Computed values

[optB88-vdW//r2SCAN+rVV10] clean TiN(100), RuO4 adsorbed on a full inhibitor layer of butyltrihydroxysilane (bound by Si(nBu)(OH)3 → SiC4H11O3* + ½ H2; 5.6 per nm²), surface cell area 1.78 nm² (remark: not checked against measurements): energy of molecular adsorption, with negative values meaning bound = -0.63 eV
[HSE06-D3(BJ)//r2SCAN+rVV10] methylated amorphous SiO2 (a model of SiOCH), with 2.8 Si-CH3 and 1.4 OH per nm², bis(hexafluoroacetylacetonato)copper adsorbed on a full inhibitor layer of (dimethylamino)trimethylsilane (bound by SiMe3(NMe2) + H* → SiC3H9* + C2H7N; 0.7 per nm²), 1.45 nm² cell (remark: not checked against measurements; crowded by its periodic images; one patch of a glass that a learned potential made; the slab may have a lower form): energy of molecular adsorption, with negative values meaning bound = -0.87 eV
[rev-vdW-DF2//r2SCAN+rVV10] bare copper(111), tricarbonyl(trimethylenemethane)ruthenium adsorbed on a full inhibitor layer of isopropanol (bound by iPrOH → C3H7O* + ½ H2; 3.4 per nm²), surface cell area 1.48 nm² (remark: not checked against measurements): energy of molecular adsorption, with negative values meaning bound = -0.42 eV
[optB88-vdW//r2SCAN+rVV10] bare TiSi2(001) in the C54 phase, methoxo(methyl)bis(methylcyclopentadienyl)hafnium adsorbed, surface cell area 1.57 nm² (remark: not checked against measurements; a lower, reacted state exists; the slab has a lower form): energy of molecular adsorption, with negative values meaning bound = -1.81 eV